DFT results

HfO2 on Si(001) with an interfacial SiO2 layer, Si dangling bond (backed by two Si and one O) (charge +1; 1.0 Å into the Si from the Si/SiO2 interface at the channel's lower face; nearest its centre are Si at 0.0 Å, O at 1.6 Å and Si at 2.3 Å) in a stack; PBEsol on HSE06 geometries (remark: atoms' shifts narrowly missed their lab check; one small model of the interface); initial-state Si 2p BE with the defect minus that without it, for one atom 0.0 Å from the defect center 1.33 eV; initial-state O 1s BE with the defect minus that without it, for one atom 1.6 Å from the defect center 0.94 eV; mean defect-induced chemical shift of the silicon 2p binding energy (initial state, 2 atoms at 2.3 Å from the defect centre) 0.62 eV; initial-state Si 2p BE with the defect minus that without it, for one atom 3.0 Å from the defect center 0.43 eV; initial-state Si 2p BE with the defect minus that without it, for one atom 3.2 Å from the defect center 0.49 eV; initial-state Si 2p BE with the defect minus that without it, for one atom 3.4 Å from the defect center 0.40 eV
SiO2 on the polar faces of 4H-SiC (model 3), interstitial C (charge +2; 1.0 Å into the amorphous SiO2 from the interface at the C face (000-1) of 4H-SiC; nearest its centre are C at 0.0 Å, O at 1.3 Å and C at 1.4 Å) in a stack; PBEsol on HSE06 geometries (remark: atoms' shifts narrowly missed their lab check; one small model of the interface; atoms move off their sites; a lower structure may be missing); mean defect-induced chemical shift of the silicon 2p binding energy (initial state, 2 atoms at 3.0 Å from the defect centre) 1.15 eV; change in O 1s binding energy on introducing the defect (initial-state model, single atom, lower in value of 2 kinds of site 3.0 Å from the defect centre) 1.13 eV; defect-induced chemical shift of the oxygen 1s binding energy (initial state, one atom, higher-valued of 2 environments at 3.0 Å from the defect centre) 1.62 eV; mean defect-induced chemical shift of the carbon 1s binding energy (initial state, 2 atoms at 3.3 Å from the defect centre) 0.75 eV; initial-state O 1s BE with the defect minus that without it, for one atom 3.3 Å from the defect center 3.55 eV; initial-state O 1s BE with the defect minus that without it, for one atom 3.4 Å from the defect center 0.88 eV